First-principles data

1. Ba5Se4Te in Immm, (100) surface plane, d_slab = 9.4 Å: hybrid DFT (HSE06) surface energy 0.59 J/m²
2. TiCu2Ga in Fm-3m, (110) surface plane, d_slab = 4.2 Å: DFT (LDA) density of states within about 0.2 eV of the Fermi level 0.888 states/eV per atom
3. SnGe6Si in Cm, neutral Ge vacancy (site 10 of 12), 48-atom cell: optB86b-vdW density of states within about 0.4 eV of the Fermi level 0.140 states/eV per atom
4. InGaNSb in Pmn21, O substituting for N, 1 in 8: DFT (PBEsol) substitution energy -2.05 eV